Task: estimate the transition-state theory on ωB97M-V//r²SCAN+rVV10 result for the reaction C4H12NOSi* + H* → C4H13NOSi at a full inhibitor layer of bis(dimethylamino)dimethylsilane (bound by SiMe2(NMe2)2 + H* → SiC4H12N* + C2H7N; 1.7 per nm²) on amorphous HfO$_{2}$ with 6.7 OH/nm² (A = 1.19 nm² per cell) (remark: r2SCAN+rVV10 missed its lab check on layers' densities and losses; one patch of a glass that a learned potential made).
Answer: activation energy of the forward reaction from the local Arrhenius slope at 250 °C 0.89 eV, lg(k$_{forward}$/s⁻¹) at 250 °C 2.7, log10 of the backward rate constant (s⁻¹) at 250 °C 12.4, Arrhenius activation energy for desorption of the gaseous product at 250 °C 1.71 eV and log10(k$_{des}$/s⁻¹) of the gaseous product at 250 °C 3.7

Task: estimate the transition-state theory on optB88-vdW//r²SCAN+rVV10 result for the reaction C6H6O3P* + H* → C6H6 + HO3P* at a full inhibitor layer of phenylphosphonic acid (bound by PhPO3H2 + OH* → PC6H6O3* + H2O; 3.6 per nm²) on amorphous Al$_{2}$O$_{3}$ with 7.2 OH/nm² (A = 1.11 nm² per cell) (remark: r2SCAN+rVV10 missed its lab check on layers' densities and losses; a higher saddle may lie on the way; one patch of a glass that a learned potential made; the slab has a lower form).
Answer: activation energy of the forward reaction from the local Arrhenius slope at 250 °C 2.64 eV, lg(k$_{forward}$/s⁻¹) at 250 °C -12.3 and log10 of the backward rate constant (s⁻¹) at 250 °C -16.0